Computed values

Compound & Symmetry & System & Theory & Remark & Result & experimental value \\
\hline
Mg2Ir2Al & Immm & - & SevenNet-0 (machine-learned potential) & - & volume per atom 18 Å³ per atom & - \\
Ba$_3$NiO$_4$ & #167 & Na$_\text{Ba}$, 1 in 12 & vdW-DF2 & - & total spin moment per cell 9 Bohr magnetons; highest spin moment of any atom 1.410 Bohr magnetons & - \\
(101) AuCu$_8$ surface & #139 & 9.9 Å film & MS-B86bl & - & electronic density of states near the Fermi level (within about 0.2 eV) 0.332 states/eV per atom & - \\
(11$\bar{2}$0) AgMg$_4$PdPt$_2$ surface & #166 & 4.5 Å film & DFT (PBEsol) & - & workfunction 3.8 eV & - \\
(110) RuTa$_5$W$_4$ surface & #123 & 9.0 Å film & rev-vdW-DF2 & - & workfunction 5.0 eV & - \\
RhNbO4 & - & (001) film, about 13 Å thick (on the ordered crystal's own axes), with Se for the outermost O & DFT (PBEsol) & - & conduction band minimum below the vacuum level 5.2 eV & - \\
HfZrAu2Ge4 & P4mm & neutral Au-on-Hf antisite, 32-atom cell, from the pure elements & AM05 & doubtful: it includes the strain energy of another functional's geometry & defect formation energy 3.0 eV & - \\
Ge$_2$NiRuTi$_2$ & #31 & Si$_\text{Ge}$ (next to 1 Ni, 3 Ru and 5 Ti), 1 in 8 & vdW-DF2 & - & electronic density of states near the Fermi level (within about 0.4 eV) 0.695 states/eV per atom & - \\
zinc metasilicate ilmenite & - & - & SevenNet-0 (machine-learned potential) & - & bulk modulus B$_0$ 180 GPa & bulk modulus 216 GPa (ilmenite, static compression XRD) \\
(100) BaPd$_2$Sb$_2$ surface & #129 & 9.4 Å film & PET-OMat-S (machine-learned potential) & - & E$_{surf}$ 0.5 J/m^2 & - \\
(010) Cr$_2$FeSe$_4$ surface & #12 & 7.2 Å film & r2SCAN meta-GGA & - & E$_{surf}$ 0.8 J/m^2 & - \\
CaSnSr & #216 & - & r2SCAN meta-GGA & - & m$_e$* 0.48 m_0 & - \\